First-principles data

| Compound | Symmetry | System | Functional | Result | experiment |
|---|---|---|---|---|---|
| TaVSe5 | I4mm | - | DFT-PBEsol | unit-cell edge length a 6.584 Å; c-axis lattice parameter 11.70 Å; mass per unit volume 4.103 g/cm^3; ⟨d_NN⟩ 2.335 Å; shortest Ta–neighbor distance in the first coordination shell 2.358 Å; maximum first-shell Ta–neighbour separation r_max 2.456 Å | - |
| Cu4In3AlO8 | C2/m | biaxially strained by +0.75% in the (001) plane | DFT-PBEsol | unit-cell edge length a 11.69 Å; b 3.205 Å; c-axis lattice parameter 11.12 Å; mass per unit volume 6.090 g/cm^3; ⟨d_NN⟩ 1.905 Å; shortest Cu–neighbor distance in the first coordination shell 1.818 Å | - |
| Sn3GeSe8 | P2/m | - | rev-vdW-DF2 | unit-cell edge length a 6.603 Å; b 3.813 Å; c-axis lattice parameter 12.11 Å; mass per unit volume 5.776 g/cm^3; ⟨d_NN⟩ 2.689 Å; lattice angle β of the conventional cell 90.15 ° | - |
| TaNb3Sb4 | Pmm2 | - | DFT-PBE | unit-cell edge length a 3.722 Å; b 3.757 Å; c-axis lattice parameter 12.27 Å; mass per unit volume 9.161 g/cm^3; ⟨d_NN⟩ 2.806 Å | - |
| Co | Fm-3m | - | DFT-PBEsol | unit-cell edge length a 3.465 Å; mass per unit volume 9.406 g/cm^3; ⟨d_NN⟩ 2.450 Å | a = 3.55 Å (fcc (β), 293 K), density = 8.8 g/cm³ (fcc, 298 K) |
| Hf4ZrC2N3 | Imm2 | biaxially strained by +1% in the (001) plane | DFT-PBE | unit-cell edge length a 3.297 Å; b 4.635 Å; c-axis lattice parameter 16.21 Å; mass per unit volume 11.68 g/cm^3; ⟨d_NN⟩ 2.281 Å; shortest Zr–neighbor distance in the first coordination shell 2.318 Å | - |
| ZrNbCN | R3m | - | DFT-PBEsol | unit-cell edge length a 3.185 Å; c-axis lattice parameter 15.67 Å; mass per unit volume 7.604 g/cm^3; ⟨d_NN⟩ 2.233 Å | - |
| In2B3N5 | Fmm2 | pressure: 1 GPa | rev-vdW-DF2 | unit-cell edge length a 6.172 Å; b 14.24 Å; c-axis lattice parameter 5.131 Å; mass per unit volume 4.890 g/cm^3; ⟨d_NN⟩ 1.573 Å; shortest In–neighbor distance in the first coordination shell 1.978 Å | - |
| Pb3Se2Te | C2/c | biaxially strained by -0.8% in the (100) plane | DFT-PBE | unit-cell edge length a 7.805 Å; b 13.36 Å; c-axis lattice parameter 7.698 Å; mass per unit volume 7.948 g/cm^3; ⟨d_NN⟩ 3.111 Å; shortest Te–neighbor distance in the first coordination shell 3.210 Å | - |
| HfZrTi2O8 | P-4m2 | biaxially strained by -0.8% in the (110) plane | DFT-PBEsol | unit-cell edge length a 3.885 Å; c-axis lattice parameter 10.01 Å; mass per unit volume 5.425 g/cm^3; ⟨d_NN⟩ 1.974 Å; shortest Ti–neighbor distance in the first coordination shell 1.959 Å; maximum first-shell Ti–neighbour separation r_max 1.975 Å | - |
| A15 V3Ga | - | - | DFT-PBE | unit-cell edge length a 4.787 Å; mass per unit volume 6.738 g/cm^3; ⟨d_NN⟩ 2.464 Å | a = 4.816 Å (A15), density = 6.6 g/cm³ (A15 (Cr3Si type)) |
| HfTi2VO8 | Cmm2 | - | DFT-PBE | unit-cell edge length a 6.554 Å; b 6.645 Å; c-axis lattice parameter 6.083 Å; mass per unit volume 5.681 g/cm^3; ⟨d_NN⟩ 1.932 Å | - |